First-principles data

Nb3Si2 [P4/mbm]
functional: MN15-L
D(E) averaged from about 0.4 eV below to about 0.4 eV above EF: 0.559 states/eV per atom

Hf2ZrTiN2 [Amm2], neutral Hf vacancy, 24-atom cell
functional: DFT (LDA)
D(E) averaged from about 0.4 eV below to about 0.4 eV above EF: 0.607 states/eV per atom

monoclinic Ti3W5 [C2/m], neutral v_W (next to 2 Ti and 6 W), 24-atom simulation cell
functional: TM
D(E) averaged from about 0.4 eV below to about 0.4 eV above EF: 1.035 states/eV per atom

Ni2Ge [P63/mmc], Au substituting for Ni (14-fold site), 1 in 24
functional: DFT (r2SCAN)
D(E) averaged from about 0.4 eV below to about 0.4 eV above EF: 0.543 states/eV per atom

hexagonal Ni3In2Bi [P-6m2], neutral Bi_Ni, 36-atom simulation cell
functional: DFT-PBEsol
D(E) averaged from about 0.4 eV below to about 0.4 eV above EF: 0.523 states/eV per atom

rhombohedral Au3CuSn3 [R-3]
functional: DFT (r2SCAN)
D(E) averaged from about 0.4 eV below to about 0.4 eV above EF: 0.327 states/eV per atom

trigonal Rh2Pt [P-3m1], neutral Pt_Rh, 27-atom simulation cell
functional: HISS
D(E) averaged from about 0.4 eV below to about 0.4 eV above EF: 0.968 states/eV per atom

orthorhombic Ba3Au [Cmcm], neutral v_Au, 24-atom simulation cell
functional: hybrid DFT (HSE06)
D(E) averaged from about 0.4 eV below to about 0.4 eV above EF: 1.094 states/eV per atom

NaSi3Ge3 [Cmc21]
functional: DFT (LDA)
D(E) averaged from about 0.4 eV below to about 0.4 eV above EF: 0.250 states/eV per atom

monoclinic TaAg2Pt2 [Cm]
functional: optB86b-vdW
D(E) averaged from about 0.4 eV below to about 0.4 eV above EF: 0.376 states/eV per atom

CuAl2-type AgIn2, Ga_Ag, substituted fraction x = 1/8
functional: HISS
D(E) averaged from about 0.4 eV below to about 0.4 eV above EF: 0.310 states/eV per atom

trigonal YPdSn [P31m], Ni_Pd (next to 6 Sn and 3 Y), substituted fraction x = 1/9
functional: HISS
D(E) averaged from about 0.4 eV below to about 0.4 eV above EF: 0.295 states/eV per atom